formula & symmetry & theory & result \\
\hline
hexagonal As3GeMgRh6 & No. 187 & DFT (PBEsol) & phonon-limited resistivity along the most conductive direction at 300 K 59.01 μΩ cm; maximum-to-minimum directional resistivity ratio 1.04; resistivity due to phonon scattering at 77 K, calculated with Ziman's formula 9.68 μΩ cm; temperature coefficient of resistivity (TCR) due to electron-phonon scattering at 300 K 0.361 % per K; electron mean free time in the Drude model at 300 K 9.6 fs; ħω_p (PBEsol) 2.90 eV \\
SrCa2Ga2Si2 & Immm & DFT (r2SCAN) & phonon-limited resistivity along the most conductive direction at 300 K 27.35 μΩ cm \\
orthorhombic CuPrZn & No. 62 & DFT (r2SCAN) & phonon-limited resistivity along the most conductive direction at 300 K 69.48 μΩ cm \\
orthorhombic Co5GaMn6 & No. 65 & DFT (PBEsol) & phonon-limited resistivity along the most conductive direction at 300 K 22.41 μΩ cm \\
rhombohedral As3Se2 & No. 166 & DFT (r2SCAN) & phonon-limited resistivity along the most conductive direction at 300 K 57.27 μΩ cm \\
HfVSi & P4/nmm & DFT (r2SCAN) & phonon-limited resistivity along the most conductive direction at 300 K 12.32 μΩ cm \\
NaCl-type AsZr & - & DFT (PBEsol) & phonon-limited resistivity along the most conductive direction at 300 K 34.56 μΩ cm; maximum-to-minimum directional resistivity ratio 1.00; resistivity due to phonon scattering at 77 K, calculated with Ziman's formula 6.61 μΩ cm; temperature coefficient of resistivity (TCR) due to electron-phonon scattering at 300 K 0.350 % per K; electron mean free time in the Drude model at 300 K 3.9 fs; ħω_p (PBEsol) 6.06 eV \\
rhombohedral C4Nb3Zr & No. 166 & DFT (PBEsol) & phonon-limited resistivity along the most conductive direction at 300 K 25.69 μΩ cm; maximum-to-minimum directional resistivity ratio 1.02; resistivity due to phonon scattering at 77 K, calculated with Ziman's formula 2.54 μΩ cm; temperature coefficient of resistivity (TCR) due to electron-phonon scattering at 300 K 0.434 % per K; electron mean free time in the Drude model at 300 K 6.0 fs; ħω_p (PBEsol) 5.62 eV \\
H-phase AlCTi2 & - & DFT (r2SCAN) & phonon-limited resistivity along the most conductive direction at 300 K 8.37 μΩ cm \\
orthorhombic B3C2Sc2 & No. 65 & DFT (r2SCAN) & phonon-limited resistivity along the most conductive direction at 300 K 18.30 μΩ cm \\
orthorhombic Ca3Cu6Ga5 & No. 71 & DFT (r2SCAN) & phonon-limited resistivity along the most conductive direction at 300 K 25.36 μΩ cm \\
orthorhombic B4Ru & No. 59 & DFT (r2SCAN) & phonon-limited resistivity along the most conductive direction at 300 K 12.64 μΩ cm \\
rhombohedral Li3Pd4 & No. 148 & DFT (r2SCAN) & phonon-limited resistivity along the most conductive direction at 300 K 13.60 μΩ cm \\
hexagonal TmZr5 & No. 189 & DFT (r2SCAN) & phonon-limited resistivity along the most conductive direction at 300 K 45.46 μΩ cm \\
Ti2InN & P63/mmc & DFT (PBEsol) & phonon-limited resistivity along the most conductive direction at 300 K 31.47 μΩ cm; maximum-to-minimum directional resistivity ratio 1.00; resistivity due to phonon scattering at 77 K, calculated with Ziman's formula 2.63 μΩ cm; temperature coefficient of resistivity (TCR) due to electron-phonon scattering at 300 K 0.428 % per K; electron mean free time in the Drude model at 300 K 14.8 fs; ħω_p (PBEsol) 3.24 eV \\
Ca2PdGe3 & P6/mmm & DFT (PBEsol) & phonon-limited resistivity along the most conductive direction at 300 K 26.61 μΩ cm; maximum-to-minimum directional resistivity ratio 1.39; resistivity due to phonon scattering at 77 K, calculated with Ziman's formula 6.09 μΩ cm; temperature coefficient of resistivity (TCR) due to electron-phonon scattering at 300 K 0.353 % per K; electron mean free time in the Drude model at 300 K 13.3 fs; ħω_p (PBEsol) 3.35 eV \\